Simulation summary

[B2GP-PLYP-D3(BJ)//ωB97X-D3(BJ)] the gas-phase dissociation ZnH(OH) → ZnH + OH (remark: not checked against measurements): bond dissociation energy D_0 = 4.35 eV
[r²SCAN-D4/SMD//B3LYP-D4 with 12 explicit outer waters] ligand substitution reaction [Ga(H₂O)₆]³⁺ + NH₃ → [Ga(NH₃)(H₂O)₅]³⁺ + H₂O in water (remark: the same calculation in ωB97M-V/SMD missed its lab check; the method's mean absolute error on like measurements is 1.9 log units): log K for binding at 25 °C = 4.4
[PBEsol ΔSCF on r²SCAN+rVV10 geometries] pristine tungsten (110) substrate, Mo atom (in ClMoO2; bonded to 2 O and Cl, and to W of the surface) of the adsorbed product of the step MoO2Cl2 → MoO2Cl* + Cl*, adsorbed at a surface density of 0.88 × 10¹⁴ per cm² (remark: not checked against measurements; the product may have lower forms; less sure for a transition metal in a compound): Mo 3d5/2 core-level shift (CLS) referenced to Mo with 2 O and 2 Cl neighbors in the free MoO₂Cl₂ molecule, with the adsorbate-free substrate's work function added = -5.79 eV
[PBE0-D3(BJ)] the gas-phase reaction TaH2 → TaH + H: reactant Ta-H distance to the leaving group = 1.781 angstrom, total Wiberg-Mayer bond order to the dissociating ligand = 0.90, relaxed bond stiffness (inverse compliance) of the bond being cleaved = 188 N/m, net charge on the dissociating ligand in the undissociated reactant from Bader analysis = -0.51 e, non-ZPE-corrected dissociation energy to fragments in their unrelaxed geometries = 320 kJ mol⁻¹
[r²SCAN+rVV10] P21/c Hf₀.₅Zr₀.₅O₂ with 6.25% of the cations replaced by Gd, charge-balanced by O vacancies at 1.56% site concentration, epitaxially strained to the (001) plane of the polar phase at +3% biaxial strain, in its own lowest-energy orientation, single Hf₁₅Zr₁₅Gd₂O₆₃ SQS: O effective coordination number = 3.4, mean O bond length = 2.144 angstrom
[ωB97X-D3(BJ)] gaseous YBr2⁻, singlet, anion of: yttrium dibromide: harmonic frequency 1 of 4 (lowest to highest) = 16 cm-1, harmonic frequency 2 of 4 (lowest to highest) = 17 cm-1, harmonic frequency 3 of 4 (lowest to highest) = 179 cm-1, harmonic frequency 4 of 4 (lowest to highest) = 269 cm-1
[ωB97M-V//ωB97X-D3(BJ)] gaseous Ru(tBu-dad), name: (1,4-di-tert-butyl-1,4-diazabutadiene)ruthenium (remark: a ground state's spin is unsure): change in anion energy upon geometry optimization from the neutral structure = -0.09 eV
[HSE06] Hf₅GaSn₃ (P6₃/mcm), structure optimized with r2SCAN: Sharvin conductance per unit area through the (0001) plane = 0.469 ×10¹⁵ S/m², Sharvin conductance per unit area through the (101̄0) plane = 0.273 ×10¹⁵ S/m², Sharvin conductance per unit area through the (112̄0) plane = 0.276 ×10¹⁵ S/m², Sharvin conductance per unit area through the (101̄1) plane = 0.426 ×10¹⁵ S/m²
[DLPNO-CCSD(T)/CBS//B3LYP-D4 plus ωB97M-V/SMD solvation] aqueous cleavage of the Si-F bond of SiF3-F by HO2⁻ (keeping its O-O bond), 3 extra explicit H2O, [etchant] = 1 M, associative pathway (remark: this method missed its lab check): Gibbs energy of the fourth transition state relative to the separated reactants (Si-F breaks and 3 H transfers, 25 °C) = -16.0 kJ/mol, Gibbs free energy change from the separated reactants to the product complex at 25 °C = -49.6 kJ mol⁻¹
[r²SCAN+rVV10] Si₃₆N₂₂C₂₈H₅₄ model of a-SiCN:H at 39 at% H, reaction Si-H + H2S → Si-SH + H2 of one molecule with one Si-H bond, scissile bond 1.49 Å, one site picked for a low-lying TS, Si reaction center bound to 1 H, 2 N and 1 C, departing H bound to 1 Si (remark: the glass is a bond-switching model; other bonds change too): zero-point energy correction to the transition-state energy relative to the free gas and the empty glass = 0.00 eV
[HSE06 on r²SCAN geometries] Si (Fd3̄m), Si primary knock-on atom (PKA), primary knock-on atom with 4 bonds to Si, given 18.8 eV of kinetic energy along [-0.49 -1 -0.87], 56° from head-on with a bonded neighbor, aimed 1.4 Å wide of the Si atom 3.6 Å ahead, one 144-atom simulation at 0 K (remark: not checked against measurements): highest potential energy of any trajectory frame, referenced to the ideal crystal = 15.29 eV
[r2SCAN] amorphous In-Ga oxide (In:Ga = 3:1), In atom (neighbours O at 2.06, 2.06, 2.20, 2.22, 2.37 and 2.58 Å; nearest metal Ga at 3.05 Å; 4.5 Å from the defect) at an O vacancy (charge +1; the missing O was bonded to 3 In and 1 Ga; nearest metals Ga at 1.7 Å, In at 1.9 Å, In at 2.4 Å, In at 3.2 Å and Ga at 3.4 Å) (remark: not checked against measurements; a learned potential made the glass; it may ionize in a larger cell; this method's Ga and In couplings were 30 to 70% too small in two measured radicals; the isotropic part lacks core polarization; this form is never the stable one in HSE06): isotropic hyperfine constant A_iso of ¹¹⁵In = 174 MHz, ¹¹⁵In HFCC (smallest-magnitude principal component) = 170 MHz, principal value of A(¹¹⁵In) with the second-largest magnitude = 170 MHz, A_max(¹¹⁵In) (hyperfine principal value of largest magnitude) = 183 MHz
[PBEsol on HSE06 geometries] wurtzite AlN, (V_Al–V_N) defect complex, charge -1, spin 1/2, about Cs symmetry, nucleus: Al with 4 N at 1.88 to 1.90 Å, 3.02 Å from the atom with the most spin, mean of 2 alike: e²qQ/h of ²⁷Al = -2.15 MHz, local spin population from Voronoi analysis = 0.003 electrons
[PBE0-D3(BJ)//ωB97X-D3(BJ)] gaseous RuCl2(CO), name: carbonyldichlororuthenium (remark: not checked against measurements): IP_vert = 9.41 eV, EA (vertical) = 2.90 eV, AEA = 3.07 eV, E(neutral) − E(anion) at the anion's equilibrium geometry = 3.19 eV
[harmonic transition-state theory on optB88-vdW//rev-vdW-DF2] formation of Rh(CO)₂* and SiH₃Cl* from RhCl(CO)₂* and SiH₃* on the Si-terminated (011) facet of MnP-type RhSi (b < a < c setting) (remark: the same calculation in rev-vdW-DF2 missed its lab check on barriers; further bonds break past the saddle): log10 of the forward reaction rate per site in s⁻¹ at unit coverages and 200 °C = 3.8, log10 of the forward reaction rate per site in s⁻¹ at unit coverages and 300 °C = 5.5, log10 of the forward reaction rate per site in s⁻¹ at unit coverages and 400 °C = 6.7, log10 of the backward rate constant in site⁻¹ s⁻¹ at 300 °C and unit coverages = 7.9
[RPBE//rev-vdW-DF2] reaction MoH2Cp2* → MoHCp2* + H* on Mo(321) (remark: the barrier may be too low, as DFT didn't follow the whole path; it probably has a faster way to split): activation energy from the adsorbed reactant = 0.10 eV, ETS − E(gas-phase reactant) = -2.10 eV
[HSE06 on r²SCAN geometries] amorphous In-Ga-Zn oxide (In:Ga:Zn = 3:1:1), Ga atom (neighbours O at 1.86, 1.93, 1.96 and 2.04 Å; nearest metal Zn at 2.90 Å; 1.7 Å from the defect) at an O vacancy (charge +1; the missing O was bonded to 3 In and 1 Ga; nearest metals Ga at 1.7 Å, In at 2.2 Å, In at 2.5 Å, In at 2.9 Å and In at 3.4 Å) (remark: a learned potential made the glass; this form is never the stable one in HSE06): s-projected atomic spin population (PAW sphere) = 0.041 electrons, l = 1 projected spin population in the atom's PAW augmentation sphere = 0.055 electrons, on-site d spin population (PAW sphere) = 0.011 electrons
[rev-vdW-DF2] Si in place of one Al atom 5.7 Å below the Al-terminated NiAl(100) surface (remark: this method missed its lab check on pure metals; the clean slab may be magnetic): substitution energy of Si for Al relative to bulk Si and bulk Al = 0.40 eV
[DD-RSH-CAM] Al₇BN₈ (Cm), As_B, alloy with an ordered atomic arrangement (remark: this charge state isn't settled): nearest-neighbour distance dNN of As (neighbour: N), charge +2 = 1.81 angstrom, distance of the As atom from the lattice site, charge +2 = 0.05 angstrom, nearest-neighbour distance dNN of As (neighbour: N), charge 0 = 1.89 angstrom, distance of the As atom from the lattice site, charge 0 = 0.05 angstrom, nearest-neighbour distance dNN of As (neighbour: N), charge -2 = 1.96 angstrom, distance of the As atom from the lattice site, charge -2 = 0.40 angstrom
[ωB97M-V//ωB97X-D3(BJ)] gaseous IrHF2, name: difluorohydridoiridium: proportion of Ir 5d character in the vertically ionised molecular orbital = 72 %, proportion of Ir 6s character in the vertically ionised molecular orbital = 24 %, r_rms of the orbital vacated on vertical ionisation = 1.2 angstrom
[r2SCAN] interstitial H near the interface of amorphous Al2O3 on amorphous InGaZnO4, 6.5 Å into the amorphous InGaZnO4 from interface 2, bonded to 1 O at charge +1, bonded to 2 Zn at charge -1, Fermi level at the VBM of amorphous InGaZnO4, against H2 molecules (remark: one site in one model; not checked against measurements): formation energy of the defect with charge q = +1 = -2.16 eV, formation energy of the defect with charge q = -1 = 3.11 eV
[rev-vdW-DF2] CH₂CHCHC on the N/Ti-terminated (100) surface of TiN (remark: this method missed its lab check): E_f (vs. CH₄(g), H₂(g)) = 5.38 eV
[r²SCAN-D4//ωB97X-D3(BJ)] Cu(OH)⁻ + OH channel of dissociative attachment to Cu(OH)₂ in the gas phase (remark: not checked against measurements; the double hybrid and the other functionals disagree): Eth (thermochemical, 0 K) = 2.28 eV
[ωB97M-V//ωB97X-D3(BJ)] process RuCl₂(CO)₃(g) + e⁻ → RuCl(CO)₃(g) + Cl⁺(g) + 2e⁻ (remark: not checked against measurements): Eth (thermochemical, 0 K) = 15.87 eV